Calculated properties

an Y2RhGa3(10-10) slab (space group P63/mmc) (film 9.4 angstroms in thickness) was studied in r2SCAN, where its mean distance to the nearest neighbour equals 2.762 Å, its distance between the film's outermost nuclei equals 8.123 Å and its shortest distance between two atoms equals 2.606 Å.
Within r2SCAN, a CoVO4(001) slab (space group C2/m) (film 11.8 angstroms in thickness) is found to have a mean distance to the nearest neighbour of 1.757 Å, a distance between the film's outermost nuclei of 10.21 Å and a shortest distance between two atoms of 1.635 Å.
Within r2SCAN, a CaLa2Zn(110) slab (space group P4mm) (film 7.7 angstroms in thickness) is found to have a mean distance to the nearest neighbour of 3.170 Å, a distance between the film's outermost nuclei of 5.196 Å and a shortest distance between two atoms of 3.038 Å.
Within HSE06, the (11-20) surface of MgZn3SSe3 (space group P3m1) (4.0 Å film) is found to have a mean distance to the nearest neighbour of 2.355 Å, a distance between the film's outermost nuclei of 2.602 Å and a shortest distance between two atoms of 2.261 Å.
Within r2SCAN, a MgPt2Zn2Ga2(11-20) slab (space group R-3m) (film 8.6 angstroms in thickness) is found to have a mean distance to the nearest neighbour of 2.540 Å, a distance between the film's outermost nuclei of 6.878 Å and a shortest distance between two atoms of 2.442 Å.
Within PBEsol, an InGaBi2(110) slab (space group C2/m) (film 8.5 angstroms in thickness) is found to have a mean distance to the nearest neighbour of 2.865 Å, a distance between the film's outermost nuclei of 6.597 Å and a shortest distance between two atoms of 2.805 Å.
Within HSE06, the (100) surface of CsRb2MgBr5 (space group Immm) (7.9 Å film) is found to have a mean distance to the nearest neighbour of 2.923 Å, a distance between the film's outermost nuclei of 5.404 Å and a shortest distance between two atoms of 2.558 Å.
a La3CSb(10-10) slab (space group P63/mmc) (film 18.1 angstroms in thickness) was studied in r2SCAN, where its mean distance to the nearest neighbour equals 2.738 Å, its distance between the film's outermost nuclei equals 16.35 Å and its shortest distance between two atoms equals 2.504 Å.
a CsYCdBr6(11-20) slab (space group P312) (film 10.7 angstroms in thickness) was studied in HSE06, where its mean distance to the nearest neighbour equals 2.791 Å, its distance between the film's outermost nuclei equals 11.13 Å and its shortest distance between two atoms equals 2.529 Å.
Within HSE06, the (100) surface of Ga2Al5N7 (space group C2/m) (9.1 Å film) (remark: doubtful: the cells may differ in a second way, such as a distortion that only some of them made, so their differences needn't come from the stated change) is found to have a mean distance to the nearest neighbour of 1.919 Å, a distance between the film's outermost nuclei of 9.934 Å and a shortest distance between two atoms of 1.845 Å.
Within HSE06, an In2Al3N5(100) slab (space group C2) (film 10.9 angstroms in thickness) is found to have a mean distance to the nearest neighbour of 1.898 Å, a distance between the film's outermost nuclei of 10.64 Å and a shortest distance between two atoms of 1.764 Å.
Within PBEsol, a (11-20) film of CaCu2Al (about 10 Å thick, with Sn for the outermost Al) is found to have a mean distance to the nearest neighbour of 2.564 Å, a height between the outermost atoms of 8.930 Å and a distance from a replaced site to the nearest atom of the rest of the film of 2.577 Å.
a V2Pt3Zn(101) slab (space group P4/mmm) (film 10.6 angstroms in thickness) was studied in PBEsol, where its mean distance to the nearest neighbour equals 2.590 Å, its distance between the film's outermost nuclei equals 9.559 Å and its shortest distance between two atoms equals 2.433 Å.
The (100) surface of Ba2Cu3O5 (space group Cmmm) (4.0 Å film) was studied in r2SCAN, where its mean distance to the nearest neighbour equals 2.006 Å, its distance between the film's outermost nuclei equals 3.202 Å and its shortest distance between two atoms equals 1.826 Å.
Within r2SCAN, the (100) surface of HfPtPdCu (space group I-4m2) (9.9 Å film) is found to have a mean distance to the nearest neighbour of 2.731 Å, a distance between the film's outermost nuclei of 8.022 Å and a shortest distance between two atoms of 2.695 Å.
a RbSnCl2I(110) slab (space group P-1) (film 4.6 angstroms in thickness) was studied in r2SCAN, where its mean distance to the nearest neighbour equals 2.742 Å, its distance between the film's outermost nuclei equals 3.255 Å and its shortest distance between two atoms equals 2.507 Å.
Within PBEsol, the (100) surface of U2Co2Al (space group P4/mbm) (7.0 Å film) is found to have a mean distance to the nearest neighbour of 2.535 Å, a distance between the film's outermost nuclei of 5.688 Å and a shortest distance between two atoms of 2.470 Å.
Within HSE06+D3, a sheet of CdAt2 (space group P-3m1) (1 layer) is found to have a mean distance to the nearest neighbour of 3.090 Å, a height between the outermost atoms of 3.569 Å and a lattice constant a of 4.368 Å.
A (010)-oriented slab of PtAg3 (thickness ≈ 8 Å, indexed as {110} in the underlying cubic cell, Cu substituted for the outermost Ag) was studied in PBEsol, where its mean distance to the nearest neighbour equals 2.580 Å, its height between the outermost atoms equals 6.575 Å and its distance from a replaced site to the nearest atom of the rest of the film equals 2.533 Å.
The (100) surface of Hf2ZrN (space group Cmmm) (4.8 Å film) was studied in r2SCAN, where its mean distance to the nearest neighbour equals 2.244 Å, its distance between the film's outermost nuclei equals 2.844 Å and its shortest distance between two atoms equals 2.193 Å.
Within r2SCAN, the (001) surface of BaAg4As2 (space group P42/mnm) (4.3 Å film) is found to have a mean distance to the nearest neighbour of 2.617 Å, a distance between the film's outermost nuclei of 5.171 Å and a shortest distance between two atoms of 2.536 Å.
Within r2SCAN, a PdSn(10-10) slab (space group P63/mmc) (film 3.5 angstroms in thickness) is found to have a mean distance to the nearest neighbour of 2.619 Å, a distance between the film's outermost nuclei of 1.734 Å and a shortest distance between two atoms of 2.619 Å.
Within r2SCAN, the (110) surface of Ca4In2O (space group I41/amd) (8.6 Å film) is found to have a mean distance to the nearest neighbour of 2.541 Å, a distance between the film's outermost nuclei of 7.598 Å and a shortest distance between two atoms of 2.216 Å.
The (10-10) surface of SnAs (space group P63/mmc) (13.7 Å film) was studied in r2SCAN, where its mean distance to the nearest neighbour equals 2.839 Å, its distance between the film's outermost nuclei equals 12.70 Å and its shortest distance between two atoms equals 2.765 Å.